First-principles data

When monoclinic ordered Hf0.5Zr0.5O2 [P21/c] is calculated with PBEsol, the energy relative to the Pc phase is 65.91 meV per atom.
When orthorhombic VNbO4 [Cmmm] is calculated with SevenNet-0 (machine-learned potential), the energy relative to the Pc phase is 11.27 meV per atom.
We ran LDA on tetragonal ordered Hf0.5Ti0.5O2 [I41/a] and found that its energy relative to the Pc phase is 2.26 meV per atom.
When M'-type LuTaO4 is calculated with PBEsol, the energy relative to the Pc phase is -32.26 meV per atom.
We ran LDA on MgZnO2 [R-3m] (remark: doubtful: it includes the strain energy of another functional's geometry) and found that its energy relative to the Pc phase is -8.12 meV per atom.